DFT results

With rev-vdW-DF2, we obtain for the band of the bend of SiH bonded to three Si (6 modes per cell) at the reacting site before the step Si-H* + Hf(NEtMe)4 → Si-Hf(NEtMe)3* + HNEtMe on dimerized Si(100) slab (2×1 reconstruction, one terminal H per dimer atom) (simulation cell of 1.2 nm²) (remark: not checked against measurements) a per-cell infrared absorption intensity for light polarized normal to the surface of 0.9 km/mol.

With GGA-PBEsol, we obtain for the band of the O-H stretch of OH bonded to Si (2 modes per cell) at the reacting site before the step O-H* + Si(nPr)(OMe)3 → O-Si(nPr)(OMe)2* + MeOH on a-SiO2 terminated by OH at an areal density of 4.1 nm⁻² (simulation cell of 1.5 nm²) (remark: not checked against measurements; one small patch, and a learned potential made the glass) a per-cell infrared absorption intensity for light polarized normal to the surface of 67 km/mol.